First-principles data

r2SCAN+rVV10 gives tetragonal Ca2BiH (P4/nmm, #129) a density of 5.15 g/cm³, an energy above competing phases of -20 meV/atom and a cohesive energy of 3.29 eV/atom.
DFT-PBE predicts that orthorhombic Y2Ga3 (Fdd2, #43) has a density of 5.92 g/cm³, an energy above competing phases of 33 meV/atom, a cohesive energy of 3.89 eV/atom and a states at Fermi level of 0.71 per eV per atom.
DFT-r2SCAN predicts that monoclinic Zr2Mo3Ge4 (P2_1/c, #14) (non-spin-polarized) has a density of 8.45 g/cm³, a cohesive energy of 5.35 eV/atom and a states at Fermi level of 0.63 per eV per atom.
DFT-r2SCAN gives orthorhombic YTa2B2 (Cmmm, #65) a density of 10.46 g/cm³, an energy above competing phases of 308 meV/atom, a cohesive energy of 6.88 eV/atom and a states at Fermi level of 0.59 per eV per atom.
r2SCAN+U gives monoclinic NiFe3O6 (P2_1, #4) a density of 5.37 g/cm³ and an energy above competing phases of 64 meV/atom.
r2SCAN+rVV10 gives tetragonal CaOs2P2 (I4/mmm, #139) (non-spin-polarized) a density of 10.02 g/cm³, a cohesive energy of 6.03 eV/atom and a states at Fermi level of 0.26 per eV per atom.
DFT-r2SCAN predicts that BaSrNiMoO6 (F-43m) has a density of 6.27 g/cm³, an energy above competing phases of 7 meV/atom and a cohesive energy of 5.63 eV/atom.
r2SCAN+rVV10 predicts that orthorhombic sodium tellurate dihydrate (Na2H4TeO6) (Fdd2, #43) has a density of 3.55 g/cm³, an energy above competing phases of 25 meV/atom and a cohesive energy of 3.76 eV/atom.